Compound, Space group, System, Method, Result
Al1 Cu1 Ti1 Zn1, #47, -, PBEsol, average volume per atom 14 A^3/atom
F1 N2 Sr2, #15, -, r²SCAN, heat of formation -1.7 eV/atom
In1 Pt2 Sn1, #123, -, PBEsol, lowest optical phonon frequency at Γ (imaginary shown as negative) 18.84 cm⁻¹
Ge2 Pd1 Zr1, #129, -, SevenNet-l3i5 (machine-learned potential), average volume per atom 18 A^3/atom
ordered Cd0.4Zn0.6S0.4Se0.6, #160, (11-20) plane strained biaxially by -1%, HSE06, calculated E_g (direct) 1.765 eV; E_strained − E_unstrained 1.616 meV/atom; mean in-plane stress (negative in compression) -1.080 GPa
Mo1 Nb1 Se2 Te2, #156, -, optB88-vdW, heat of formation -0.5 eV/atom
BaLaAuS2Se, Cmcm, -, HSE06, volumetric mass density 6.208 g/cc; mean nearest-neighbour distance 2.721 Å; lattice parameter a 4.237 Å; cell parameter along the b axis 14.08 Å; lattice parameter c 11.05 Å; average nearest-neighbor distance at the 4-coordinate Au site 2.589 Å
Ir1 Ni1 Pt2 Ta2 Zn2, #21, -, HSE06, average volume per atom 15 A^3/atom